DFT results

interstitial H close to the interfaces between SiO2 and both polar basal faces of 4H-SiC (model 3), a-SiO2 on 4H-SiC(000-1), C face, interface 2, 2.4 Å into the SiO2, neighbours 1 O at q = +1, 1 O at q = -1 by HSE06 (remark: one site in one model; includes a wider rearrangement of the stack; its rebonding leaves an atom further out short of a bond; involves a charge that breaks a bond of the interface's own; the H stays a proton, with its electrons on the stack's own atoms; this method missed its lab check) → thermodynamic transition level ε(0/-1) relative to the 4H-SiC valence band maximum 1.94 eV, depth of the 0/-1 charge transition level below the conduction band edge of 4H-SiC 1.19 eV, E(0/-1) − EV, with EV of amorphous SiO2 4.51 eV, Ec − E(0/-1), amorphous SiO2 2.96 eV